Computed values

With r²SCAN on HSE06 geometries, we obtain for interstitial Ir in α-quartz SiO2 [P3221] (charge 0, spin 1/2, about C1 symmetry, nucleus: O with 2 Si at 1.63 to 2.03 Å and 1 Ir at 1.97 Å, 1.97 Å from the atom with the most spin) (remark: the sign means little, as η is near 1) a quadrupole coupling eQVzz/h of ¹⁷O of 5.14 MHz.
Calculations on an F atom (in F5Mo; bonded to Mo, and to Hf of the surface) of reacted MoF6 (split into F5Mo (on Hf and O) and F (on Hf)) on fluorine-terminated m-HfO2(001) with a bridging F density of 7.6 nm⁻² (coverage 0.95 per nm²) with PBEsol ΔSCF on r²SCAN+rVV10 geometries (remark: not checked against measurements; one of several forms of this termination; the surface is metastable, as it has a lower form; other products may be lower) yield a core-level F 1s binding-energy shift (relative to F bonded to Mo in gaseous MoF6) of -1.47 eV.
With r²SCAN, we obtain for an O atom (bonded to 1 In and 3 Zn; 3.49 Å from the defect) at an O vacancy with one H 2.2 Å away (charge -1; as H on metal; the missing O was bonded to 2 Ga and 1 Zn; the metals nearest to the vacant site are Ga at 1.6 Å, Ga at 1.6 Å, Zn at 2.1 Å, Ga at 3.2 Å and Zn at 3.4 Å) in a-InGaZnO4 cooled at a rate of 3 × 10¹² K/s (remark: such values missed their lab check; a learned potential made the glass; metals trap two of the electrons, and in HSE06 such forms are almost never as stable as charge +1; the sign means little, as η is near 1) a quadrupole coupling C_Q of ¹⁷O of -0.99 MHz and a field-gradient asymmetry η of 0.94.
With r²SCAN, we obtain for P on Al's site in wurtzite AlN [P63mc] (net spin 0 μB at charge 0 and 1 μB at charge -1) (remark: one charge is never the lowest (negative U)) a mass-weighted displacement ΔQ between the charge states (0/-1) of 3.20 amu^½ Å and a largest displacement of an atom between the charge states (0/-1) of 0.49 Å.